Simulation summary

With rev-vdW-DF2//r2SCAN+rVV10, we obtain for the reaction Ge2H5* → GeH2* + GeH3* (decomposition of an adsorbed fragment; the group's GeH3 moves to a surface Ge atom that is three or more bonds from its site, and its Ge atom bonds to a surface Ge atom that is bonded to its site) at the two atoms of one dimer (Ge-Ge2H5 and Ge-H) on otherwise clean 1 ML Ge/Si(001)-(2×1) (2.36 nm² simulation cell) (remark: r2SCAN+rVV10 missed its lab check on barriers; a lower path may exist; other bonds change too) a reaction barrier of 2.03 eV and a reverse activation barrier with an intermediate as starting state of 2.70 eV.
Calculations on the reaction SiH4(g) → SiH3* + H* (dissociative adsorption) at two neighbouring top atoms (bare Si and bare Si) on otherwise hydrogen-covered silicon (111) surface (1.15 nm² simulation cell) with r2SCAN+rVV10 (remark: this method missed its lab check on barriers) yield an activation barrier relative to the adsorbed state of 0.17 eV, a saddle-point energy relative to the separated reactants of -0.03 eV, a reverse reaction barrier of 2.47 eV and an overall barrier height, largest energy difference between any state and a later, higher one of 0.17 eV.
With HSE06-D3(BJ)//r2SCAN+rVV10, we obtain for the reaction O-MoCl4* + BH3 → O-MoHCl3* + BH2Cl (ligand swap with a co-reactant; following O-H* + MoCl5 → O-MoCl4* + HCl; the grafted Mo is bonded to one O of the surface) on α-cristobalite SiO2(101) terminated by 4.9 non-geminal single silanol groups per nm² (1.63 nm² simulation cell) (remark: not checked against measurements) an activation barrier relative to the adsorbed state of 0.63 eV, a saddle-point energy relative to the separated reactants of -0.40 eV, a reverse barrier height with respect to the products in their adsorbed state of 0.51 eV and an overall energy barrier including desorption (largest rise from any state to a later one) of 0.88 eV.
With RPBE//r2SCAN+rVV10, we obtain for the reaction Ge-H* + SiMe3(NMe2) → Ge-SiMe3* + HNMe2 (ligand exchange on a hydrogen-ended surface) on H-ended Ge(111), one H bonded to each top-layer Ge atom (1.25 nm² simulation cell) (remark: not checked against measurements) an activation barrier relative to the adsorbed state of 1.48 eV, a saddle-point energy relative to the separated reactants of 1.76 eV, a reverse barrier height with respect to the products in their adsorbed state of 1.32 eV and an overall energy barrier including desorption (largest rise from any state to a later one) of 1.76 eV.
Calculations on the reaction HfCpCl3 → C5H4Cl3Hf* + H* (by C-H scission, with the H going to the surface's N; HfCpCl3 = trichloro(cyclopentadienyl)hafnium) on clean (100)-oriented TiN surface (1.16 nm² periodic slab model) with rev-vdW-DF2//r2SCAN+rVV10 (remark: r2SCAN+rVV10 missed its lab check on barriers) yield an activation energy from the adsorbed state of 1.01 eV and an E_TS − E(separated reactants) of -1.24 eV.
With rev-vdW-DF2//r2SCAN+rVV10, we obtain for the reaction Mo(PhEt)2 → C16H19Mo* + H* (by C-H scission; Mo(PhEt)2 = bis(ethylbenzene)molybdenum) at a full inhibitor layer of pyridine (bound by pyridine → C5H4N* + ½ H2; 4.7 per nm²) on W (110), bare (1.48 nm² periodic slab model) (remark: not checked against measurements; the inhibitors move aside, over an unknown barrier) an activation energy from the adsorbed state of 2.17 eV.
Calculations on the reaction O-H* + Ru(PhEt)(Et-chd) → O-Ru(Et-chd)(PhEt·H)* (Ru(PhEt)(Et-chd) = (1-ethyl-1,4-cyclohexadiene)(ethylbenzene)ruthenium) on amorphous HfO2 with 6.7 OH per nm² (1.19 nm² cell) with HSE06-D3(BJ)//r2SCAN+rVV10 (remark: r2SCAN+rVV10 missed its lab check on barriers; a lower path may exist; crowded by its periodic images; one patch of a glass that a learned potential made) yield an activation energy from the adsorbed state of 2.09 eV and an E_TS − E(separated reactants) of 0.44 eV.
With r2SCAN+rVV10, we obtain for the reaction Ru(tmm)(CO)3 → C7H5O3Ru* + H* (by C-H scission, and then H2O leaves to the gas, taking the surface's OH with it; Ru(tmm)(CO)3 = tricarbonyl(trimethylenemethane)ruthenium) on wz-CoO(0001) with 5.7 bridging OH nm⁻², as a model of the native oxide on cobalt (1.40 nm² periodic slab model) (remark: this method missed its lab check on barriers; a lower path may exist) an activation energy from the adsorbed state of 0.91 eV and an E_TS − E(separated reactants) of 0.23 eV.
With HSE06-D3(BJ)//r2SCAN+rVV10, we obtain for the etch step (*N)2(*NH)Si(NH2) + H2O(g) → (*N)2Si(NH2)(OH)···*NH2 (H2O adding across the Si-N back bond (to *NH)) on β-Si3N4(0001) passivated by 6.0 NH2 and 6.0 NH per nm² (in-plane supercell area: 1.50 nm2) (remark: r2SCAN+rVV10 missed its lab check on barriers) an activation barrier relative to the adsorbed state of 1.97 eV, a transition-state energy vs. reactants at infinite separation of 1.57 eV and an E_a,rev of 0.56 eV.
Calculations on the reaction C3H8(g) → CH(CH3)2* + H* (dissociative adsorption; CH(CH3)2 goes to the Si atom and H to the C atom) at an atom of a step's edge and a top atom bonded to it (bare Si and bare C) on 4H-polytype SiC, (000-1) surface with bilayer steps, remaining dangling bonds terminated by H (2.62 nm² simulation cell) with RPBE//r2SCAN+rVV10 (remark: r2SCAN+rVV10 missed its lab check on barriers) yield an activation barrier relative to the adsorbed state of 1.76 eV, a saddle-point energy relative to the separated reactants of 2.00 eV, a reverse reaction barrier of 3.13 eV and an overall barrier height, largest energy difference between any state and a later, higher one of 2.00 eV.